Calculated properties

At the r2SCAN meta-GGA level, monoclinic HfTa2Pt2S10 (space group C2/m, No. 12) shows a 589 nm reflectivity of 36.09 %, a real part of the complex refractive index at 589 nm of 3.105, an Im(ñ) at 589 nm of 1.607, a real part of the complex refractive index at 193 nm of 2.072 and an Im(ñ) at 193 nm of 1.519.
According to MACE-MPA-0 (machine-learned potential), monoclinic PbSnSb2O8 (space group C2/m, No. 12) has a bulk modulus K of 69 GPa.